compound	space group	case	method	remark	result
BaO4W	No. 15	W-site Ge (Ge_W), 1 in 4	r2SCAN	-	M_tot per cell 2 μ_B; maximum local spin moment 0.589 μ_B
RuB	-	(10-10) film, about 12 Å thick, with C for the outermost B	HSEsol	-	calculated energy gap 0.00 eV
GaSi2Y2	No. 127	Ga-site Sn (Sn_Ga), 1 in 6	MS-PBEl	doubtful: it includes the strain energy of another functional's geometry	substitutional energy 0.11 eV
RuAl6	Cmcm	-	OFR2	-	mean density of states in a window of roughly ±0.4 eV centred on EF 0.276 states/eV per atom
PtRu (10-11) surface	No. 166	4.7 Å film	PBEsol	-	work function Φ 5.42 eV
Cr4MgS8	No. 166	Cr-site Fe (Fe_Cr) (site 2 of 2), 1 in 8	r2SCAN	doubtful	unit-cell parameter c 16.94 Å; ⟨dNN⟩ (dopant site, 6-fold coordination) 2.333 Å; ΔV/V (per-atom volumes) -0.083 %
marcasite-type OsTe2 (1 0 0) surface	-	21.1 Å film	PBEsol	-	work function Φ 4.63 eV
AsB4P3	No. 215	-	PBEsol	-	birefringence (ne − no) 0.000
Al2Si2P3Br3	P31m	sheet, 2 layers	LDA	doubtful	electron affinity χ 4.13 eV
FePt3Ga	C2/c	-	r2SCAN	-	mean density of states in a window of roughly ±0.2 eV centred on EF 0.410 states/eV per atom; spin polarization ratio near the Fermi energy -24.78 %; maximum local spin moment 3.410 μ_B
Rh3Ni4	I4/mmm	-	r2SCAN	-	cell volume per atom 12.2 Å³ per atom
AlAu2Ti5	No. 139	neutral Al-on-Ti antisite defect (Al_Ti) (next to 2 Al, 4 Au and 6 Ti), 32-atom cell	PBEsol	-	mean density of states in a window of roughly ±0.4 eV centred on EF 1.019 states/eV per atom
Ta3Pd2	I4/mmm	neutral Ta vacancy (next to 2 Pd and 12 Ta), 25-atom cell, Pd-rich	LDA	doubtful: it includes the strain energy of another functional's geometry	formation energy E_f 3.36 eV
GaPdRu2Sc4 (11-20) surface	No. 166	9.1 Å film	HSE06	-	mean density of states in a window of roughly ±0.2 eV centred on EF 0.532 states/eV per atom
AgAl6NiPt2	No. 156	-	PBEsol	-	cell volume per atom 15.6 Å³ per atom
C9Nb17Y	No. 160	-	LDA	-	mean density of states in a window of roughly ±0.4 eV centred on EF 0.575 states/eV per atom
Hf3Ti2NbCoSb2	Amm2	-	OFR2	-	mean density of states in a window of roughly ±0.4 eV centred on EF 0.718 states/eV per atom; mixing enthalpy with respect to P-62m Hf3Ti3CoSb2 and P-62m Hf3Nb3CoSb2 -5.160 meV per atom
Br6CaPbTl2	No. 146	-	LDA	doubtful	CBM effective mass 1.05 m₀
Hf3GaN	Cmcm	neutral Hf interstitial, 30-atom cell, from the pure elements	r2SCAN+SOC	doubtful: it includes the strain energy of another functional's geometry	formation energy E_f 6.58 eV
AsRh (1 0 0) surface	No. 62	5.6 Å film	TM	doubtful: it includes the strain energy of another functional's geometry	surface energy 1.93 J m⁻²
GeMn2Ni3	No. 166	Ge-site Al (Al_Ge), 1 in 4	PBEsol	-	mean density of states in a window of roughly ±0.4 eV centred on EF 0.699 states/eV per atom; spin polarization ratio near the Fermi energy -20.90 %; M_tot per cell 32.74 μ_B; maximum local spin moment 3.578 μ_B
Ni2As	Fm-3m	(111) surface, 15.6 Å film	r2SCAN+rVV10	-	surface energy 1.21 J m⁻²
Ga4PdRh2Y (11-20) surface	No. 166	4.2 Å film	HSE06	-	calculated energy gap 0.00 eV
Ti2V4W3 (0001) surface	No. 164	8.0 Å film	r2SCAN	-	work function Φ 4.22 eV
ZrNb2MoN4	P3m1	-	LDA	-	mean density of states in a window of roughly ±0.4 eV centred on EF 0.373 states/eV per atom
OSeZn2	No. 122	-	r2SCAN	-	calculated max. energy gap near EF 1.149 eV; calculated gap between the highest occupied and lowest unoccupied levels 1.149 eV
LiO2Cl	P42/ncm	sheet, 1 layer	PBEsol+D3(BJ)	-	CBM effective mass 1.42 m₀
I2Zr	-	2D sheet	HISS	doubtful: the step to a band edge, which was taken from another method's bands, may not hold here	ionization potential 4.52 eV
CrTi2 (1 0 1) surface	No. 139	8.7 Å film	r2SCAN	-	surface energy 2.52 J m⁻²
CN2Ti2V (1 1 0) surface	No. 139	8.3 Å film	TM	-	work function Φ 3.31 eV
rock-salt InSe (0 0 1) surface	No. 225	14.5 Å film	LDA	doubtful: it includes the strain energy of another functional's geometry	surface energy 0.41 J m⁻²
B5P2AsSb2	C2	(100) surface, 7.7 Å film	HSE06	-	electron affinity χ 4.34 eV